Formula  Space group  Method  Result
Mn2TaTe6  #12  r2SCAN+rVV10  average Bader charge of Mn 0.88 e; average Bader charge of Ta 1.42 e; average Bader charge of Te -0.53 e
KYO2  R-3m  DFT-r2SCAN  average Bader charge of K 0.81 e; average Bader charge of Y 2.16 e; average Bader charge of O -1.48 e
LiY6Al5  #65  DFT-r2SCAN  average Bader charge of Li 0.82 e; average Bader charge of Y 1.31 e; average Bader charge of Al -1.74 e
BaSm2FeS5  #140  DFT-r2SCAN  average Bader charge of Ba 1.52 e; average Bader charge of Sm 1.92 e; average Bader charge of Fe 1.03 e; average Bader charge of S -1.28 e